Simulation summary

clean TiC(100) surface, reaction SiMe3(NMe2) → SiMe3* + NMe2* (SiMe3(NMe2) = (dimethylamino)trimethylsilane), 1.21 nm² supercell, gas pressure 10 Pa
functional: transition-state theory on r²SCAN+rVV10
remark: this method missed its lab check on sticking probabilities
Arrhenius activation energy of the reaction from the adsorbed state (250 °C): 1.42 eV
log10 of the prefactor of the reaction from the adsorbed state in s⁻¹ (250 °C): 10.8
log10 of the rate constant of the reaction from the adsorbed state in s⁻¹ (250 °C): -2.9
log10 of the reverse rate constant in s⁻¹ (250 °C): -2.0
log10 of the forward rate per site in s⁻¹, ignoring the reverse reaction (250 °C): -8.1

8-formula-unit anatase TiO2 supercell with 3 Hf substituted for Ti, single stress-free SQS cell, P2, axes as in undistorted anatase, a ≤ b, mechanically clamped monodomain at 0 K
functional: r²SCAN+rVV10 with PBEsol's Born charges and ε∞
remark: this method missed its lab check; a very soft mode makes the permittivity uncertain along one axis
mean static permittivity: 93.6
static permittivity along a: 129
static permittivity along b: 129
static permittivity along c: 22.3

gas-phase dissociative electron attachment e⁻ + Si(iBu)Cl2 → Si(iBu)Cl + Cl⁻
functional: ωB97M-V//ωB97X-D3(BJ)
remark: not checked against measurements
thermochemical threshold energy at 0 K: -0.29 eV

magnesium-doped ZrO2 in the polar Pca2_1 phase, Mg on 3.12% of cation sites with compensating V_O on 1.56% of O sites, epitaxial constraint: polar phase (111), biaxial strain +3%, orientation of lowest energy for this phase, 1 SQS, Zr31MgO63
functional: GGA-PBEsol
remark: not checked against measurements; the best-oriented polar phase is strongly distorted
shortest edge of the pseudocubic cell: 5.116 Å
middle edge of the pseudocubic cell: 5.123 Å
longest edge of the pseudocubic cell: 5.282 Å

C2H2 adsorbed on hydroxylated α-Al2O3(0001), with 15.3 bridging OH per nm², coverage 0.73 per nm², intact
functional: RPBE-D3//r²SCAN+rVV10
remark: not checked against measurements
adsorption energy (negative if bound): -0.37 eV

short-circuited W(110)/Hf0.5Zr0.5O2(001)/W(110) capacitor with a polar Pca2_1 film, 8 cation planes thick, ordered alloy, bcc W strained to fit the film, abrupt single-domain model, polarization counted from cubic fluorite, with 1/2 O added and 1/2 H added for each outermost cation at its top interface, polarized away from the top interface, at the interface that the polarization points away from
functional: r²SCAN+rVV10
remark: not checked against measurements
greatest height of the film's O beyond its outermost cations: 1.83 Å

gaseous TiI4, name: titanium tetraiodide
functional: ωB97M-V without VV10//ωB97X-D3(BJ)
dipole moment: 0.00 D

amorphous indium gallium zinc oxide with an atomic ratio of In:Ga:Zn = 1:1:4, O atom (bonded to 1 In and 3 Zn at 1.91 to 2.14 Å), pristine structure from quench run 4
functional: r²SCAN with semicore states
remark: such values missed their lab check; a learned potential made the glass
quadrupole coupling C_Q of ¹⁷O: -3.60 MHz